β-Si3N4(0001) with 6.0 NH2 and 6.0 NH per nm², N atom (in F5H5HfN3W; bonded to 3 H and Hf; donating an H bond to F, donating an H bond to N) of the adsorbed product of the step Hf-N-H* + WF6 → Hf-N-WF5* + HF (earlier: HfCl4 binds at N-H and loses Cl as HCl, then NH3 replaces the grafted group's Cl with NH2, releasing HCl (three times)), coverage 0.67 per nm² by HSE06 ΔSCF on r2SCAN+rVV10 geometries (remark: not checked against measurements; the product may have lower forms) -> N 1s XPS peak shift in binding energy, referenced to N with 3 bonded H neighbours in NH$_{3}$ vapour -1.52 eV
a-InGaZnO$_{4}$ with OH coverage of 6.9 nm⁻², N atom (bonded to 2 C, and to Zn of the surface) of intact adsorbed pyridine, surface coverage 0.86 nm⁻² by r2SCAN ΔSCF on r2SCAN+rVV10 geometries (remark: not checked against measurements; one small patch, and a learned potential made the glass; the surface is metastable, as it has a lower form; a bond of the surface opens) -> core-level N 1s binding-energy shift (relative to N bonded to 2 C in gaseous pyridine) 0.08 eV, initial-state part of the N 1s shift (relative to N bonded to 2 C in gaseous pyridine) 1.47 eV, final-state (screening) part of the N 1s shift (relative to N bonded to 2 C in gaseous pyridine) -1.39 eV
adsorbate-free Mo (110) facet, N atom (bonded to 2 C and Zr, and to Mo of the surface; one of 3 alike) of intact adsorbed ZrCp(NMe2)3, surface coverage 0.89 nm⁻² by RPBE ΔSCF on r2SCAN+rVV10 geometries (remark: not checked against measurements) -> shift in nitrogen 1s binding energy from that of nitrogen bonded to 2 C and Zr in gaseous cyclopentadienyl tris(dimethylamino)zirconium, after addition of the adsorbate-free surface's work function 0.44 eV
Si3N4 on Si(001), N atom (bonded to 3 Si at 1.75 to 1.79 Å; 2.9 Å from the defect's centre; 2.9 Å into the amorphous Si3N4 from the interface) at interstitial H (charge +1; 1.5 Å into the amorphous Si3N4 from the interface) in a stack by PBEsol ΔSCF on HSE06 geometries (remark: atoms' shifts narrowly missed their lab check; one small model of the interface) -> N 1s core-electron binding energy shift (ΔCEBE), zeroed at the interior average of the amorphous Si$_{3}$N$_{4}$ film without the defect 0.75 eV, N 1s initial-state shift with respect to the average binding energy in the interior of the amorphous Si$_{3}$N$_{4}$ without the defect 0.87 eV, N 1s CLS, screening part (ref. mean line inside defect-free a-Si$_{3}$N$_{4}$) -0.12 eV
adsorbate-free Ir (111) facet, N atom (in C6H18HfN3; bonded to 2 C and Hf) of the adsorbed product of the step Hf(NMe2)4 → Hf(NMe2)3* + NMe2*, surface coverage 0.98 nm⁻² by r2SCAN ΔSCF on r2SCAN+rVV10 geometries (remark: not checked against measurements; the product may have lower forms; the hole is probably overscreened in this small cell) -> N 1s core-level shift (CLS) referenced to N with 2 C and one Hf as neighbors in the free Hf(NMe2)4 molecule, with the adsorbate-free substrate's work function added 0.59 eV, final-state (screening) part of the N 1s shift (relative to N bonded to 2 C and Hf in gaseous Hf(NMe2)4, after adding the adsorbate-free surface's work function) -1.58 eV
pseudomorphic Al0.25Ga0.75N on GaN(0001), N atom (bonded to 4 Ga at 1.91 to 1.97 Å; 2.4 Å from the defect's centre; 6.1 Å into the GaN from the interface at the N face (000-1) of GaN) at interstitial H (charge -1; 5.5 Å into the GaN from the interface at the Ga face (0001) of GaN) in a stack by PBEsol ΔSCF on HSE06 geometries (remark: atoms' shifts narrowly missed their lab check; one small model of the interface; the alloy is an ordered stand-in) -> N 1s core-level shift relative to the same atom in the defect-free structure -0.75 eV, N 1s core-level shift in the initial-state approximation, with respect to the same atom in the absence of the defect -0.72 eV, final-state relaxation contribution to the N 1s BE shift vs. the same atom with no defect -0.03 eV
wurtzite aluminum nitride, Ag substituting for Al, charge -2, atom: N with 3 Al at 1.80 to 1.81 Å and 1 Ag at 2.24 Å, 2.2 Å from the defect by HSE06 ΔSCF on r2SCAN geometries (remark: such values missed their lab check) -> N 1s core-level binding energy shift from the defect-free crystal -2.06 eV
bare Rh(111), N atom (bonded to 2 H and N, and to Rh of the surface; one of 2 alike) of intact adsorbed N2H4, coverage 1.01 per nm² by RPBE ΔSCF on r2SCAN+rVV10 geometries (remark: not checked against measurements) -> N 1s XPS chemical shift vs. N bonded to 2 H and N in N$_{2}$H$_{4}$ vapor with the adsorbate-free substrate's work function added 0.12 eV
α-cristobalite SiO2(101) with 4.9 single silanols per nm², N atom (in C3H10HfNO2; bonded to 2 C and Hf) of the adsorbed product of the step O-Hf(NEtMe)2(OH)* + H2O → O-Hf(NEtMe)(OH)2* + HNEtMe (earlier: Hf(NEtMe)4 binds at O-H and loses NEtMe as HNEtMe, then H2O replaces the grafted group's NEtMe with OH, releasing HNEtMe), coverage 0.61 per nm² by r2SCAN ΔSCF on r2SCAN+rVV10 geometries (remark: not checked against measurements; the product may have lower forms) -> ΔBE(N 1s) relative to N bonded to 2 C and 1 Hf in Hf(NEtMe)4(g) 0.65 eV, N 1s initial-state shift vs. N bonded to 2 C and Hf in TEMAHf vapor 0.95 eV, final-state term ΔE$_{final}$ of the N 1s binding-energy shift from N with 2 C and one Hf as nearest neighbours in Hf(NEtMe)4 vapour -0.30 eV
SiO$_{2}$/GaN (polar faces), N atom (bonded to 1 H at 1.02 Å and 3 Ga at 1.93 Å; 0.9 Å into the GaN from the interface at the N face (000-1) of GaN) in a stack by PBEsol ΔSCF on HSE06 geometries (remark: atoms' shifts narrowly missed their lab check; one small model of the interface) -> N 1s binding energy shift relative to the average inside the GaN layer 0.51 eV, initial-state N 1s CLS (vs. GaN interior average) -0.10 eV, N 1s binding-energy shift due to final-state effects (reference: average line inside the GaN) 0.61 eV
Si$_{4}$O$_{5}$N$_{2}$/Si(001) interface, N atom (bonded to 3 Si at 1.71 to 1.75 Å; 2.2 Å from the defect's centre; 0.3 Å into the amorphous Si4O5N2 from the interface) at interstitial H (charge -1; 1.9 Å into the Si from the interface) in a stack by r2SCAN ΔSCF on HSE06 geometries (remark: atoms' shifts narrowly missed their lab check; one small model of the interface) -> N 1s core-electron binding energy shift (ΔCEBE), zeroed at the interior average of the amorphous Si$_{4}$O$_{5}$N$_{2}$ film without the defect -1.83 eV
zinc-blende GaAs (space group F-43m), N on As's site next to O on As's site, charge +1, atom: N with 4 Ga at 1.97 to 2.11 Å, part of the defect by PBEsol ΔSCF on r2SCAN geometries (remark: such values missed their lab check; one k-point can split like atoms by about 0.3 eV) -> N 1s XPS chemical shift vs. N on the As site (q = 0) 0.31 eV
Ru(0001), with a quarter layer of O in hcp hollows (2×2), N atom (bonded to 2 C and Si; one of 3 alike) of intact adsorbed SiH(NMe2)3, coverage 0.99 per nm² by PBEsol ΔSCF on r2SCAN+rVV10 geometries (remark: not checked against measurements; at best metastable, as a reacted form is lower) -> work-function-corrected N 1s BE shift (adsorbate-free surface Φ added) relative to N coordinated to 2 C and one Si in tris(dimethylamino)silane (TDMAS) vapor 0.46 eV
fluorinated m-HfO$_{2}$($\bar{1}$11) at a coverage of 18.3 F atoms nm⁻², N atom (bonded to 2 C, and to Hf of the surface) of intact adsorbed pyridine, surface coverage 0.76 nm⁻² by PBEsol ΔSCF on r2SCAN+rVV10 geometries (remark: not checked against measurements; the surface is metastable, as it has a lower form; a bond of the surface opens) -> core-level N 1s binding-energy shift (relative to N bonded to 2 C in gaseous pyridine) 1.40 eV
Si2N2O (space group Cmc21), Sb on Si's site, charge +1, atom: N with 2 Si at 1.73 to 1.74 Å and 1 Sb at 1.92 Å, 1.9 Å from the defect by r2SCAN ΔSCF (remark: such values missed their lab check) -> N 1s core-level binding energy shift from the defect-free crystal 1.24 eV, N 1s BE shift due to initial-state effects, relative to the perfect lattice 1.64 eV, ΔE$_{B}$(N 1s) due to final-state effects (vs. the pristine host) -0.40 eV
bare Si(100), with buckled dimers (p(2×2)), N atom (in C2H6N; bonded to 2 C, and to Si of the surface) of the adsorbed product of the step SiMe3(NMe2) → SiMe3* + NMe2*, coverage 0.85 per nm² by PBEsol ΔSCF on r2SCAN+rVV10 geometries (remark: not checked against measurements; the product may have lower forms) -> XPS chemical shift of N 1s with respect to N bonded to 2 C and one Si in gaseous (dimethylamino)trimethylsilane -0.69 eV
bare C54-TiSi2(001), N atom (in C12H29N3Ta; bonded to 2 C and Ta) of reacted Ta(NtBu)(NEt2)3 (split into C12H29N3Ta (on Si and Ti) and C4H10N (on Si and Ti)), coverage 0.64 per nm² by r2SCAN ΔSCF on r2SCAN+rVV10 geometries (remark: not checked against measurements; the thin slab distorts; the surface is metastable, as it has a lower form; other products may be lower) -> core-level N 1s binding-energy shift (relative to N bonded to 2 C and Ta in gaseous Ta(NtBu)(NEt2)3, after adding the adsorbate-free surface's work function) -0.98 eV, initial-state part of the N 1s shift (relative to N bonded to 2 C and Ta in gaseous Ta(NtBu)(NEt2)3, after adding the adsorbate-free surface's work function) 0.72 eV, final-state (screening) part of the N 1s shift (relative to N bonded to 2 C and Ta in gaseous Ta(NtBu)(NEt2)3, after adding the adsorbate-free surface's work function) -1.70 eV
4H-silicon carbide, pair made of As substituting for Si and N substituting for C, 4H polytype, charge 0, on the Si site with 4 C at 1.88 to 1.89 Å and the C site with 4 Si at 1.88 to 1.90 Å, atom: N with 3 Si at 1.73 to 1.77 Å, part of the defect by PBEsol ΔSCF on r2SCAN geometries (remark: such values missed their lab check) -> N 1s XPS chemical shift vs. N on the C site (q = +1) -2.36 eV
clean (110) surface of RuAl, N atom (in C8H24N4Ta; bonded to 2 C and Ta, and to Ru of the surface; one of 2 alike) of reacted Ta(NMe2)5 (split into C8H24N4Ta (on Al and Ru), C2H5N (on Al and Ru) and H (on Ru)), surface coverage 1.00 nm⁻² by PBEsol ΔSCF on r2SCAN+rVV10 geometries (remark: not checked against measurements; other products may be lower) -> ΔE$_{B}$(N 1s) relative to the site-averaged E$_{B}$ of N bound to 2 C and Ta in PDMAT vapor, after adding the adsorbate-free surface's work function 0.47 eV
Si-terminated bare CoSi$_{2}$(111) surface (outermost trilayer Si-Co-Si), N atom (bonded to N, and to Si and Co of the surface) of intact adsorbed N2O, surface coverage 0.91 nm⁻² by PBEsol ΔSCF on r2SCAN+rVV10 geometries (remark: not checked against measurements; at best metastable, as a reacted form is lower) -> ΔBE(N 1s) relative to N-bonded N in N$_{2}$O gas, after adding the adsorbate-free surface work function Φ -4.56 eV
wurtzite GaN (space group P63mc), interstitial F next to interstitial F, charge -2, atom: N with 4 Ga at 1.87 to 2.05 Å, 2.5 Å from the defect by HSE06 ΔSCF on r2SCAN geometries (remark: such values missed their lab check) -> N 1s core-level binding energy shift from the defect-free crystal -2.36 eV
stack of ZrO$_{2}$ (monoclinic, (010) orientation) between TiN(001) electrodes with its oxygen content raised by 5.5 atoms/nm², N atom (bonded to 6 Ti at 2.10 to 2.20 Å; 2.9 Å from the defect's centre; 4.3 Å into the electrode from the electrode's outer plane) at O on N's site (4.3 Å into the electrode from the electrode's outer plane) in a stack by r2SCAN ΔSCF (remark: atoms' shifts narrowly missed their lab check; one small model of the interface) -> N 1s core-level shift relative to the same atom in the defect-free structure -0.05 eV
clean (100) surface of TiN, N atom (bonded to N, and to Ti of the surface) of intact adsorbed N2O, surface coverage 0.86 nm⁻² by RPBE ΔSCF on r2SCAN+rVV10 geometries (remark: not checked against measurements; at best metastable, as a reacted form is lower) -> ΔBE(N 1s) relative to N-bonded N in N$_{2}$O gas, after adding the adsorbate-free surface work function Φ -8.03 eV
α-aluminium oxide, pair made of F substituting for O and N substituting for O, charge 0, atom: N with 4 Al at 1.83 to 1.88 Å, part of the defect by r2SCAN ΔSCF (remark: such values missed their lab check) -> N 1s XPS chemical shift vs. N on the O site (q = -1) 0.79 eV, initial-state N 1s binding-energy shift with respect to the N_O defect with charge -1 0.82 eV, core-hole screening contribution to the N 1s binding-energy shift with respect to substitutional N_O with charge -1 -0.03 eV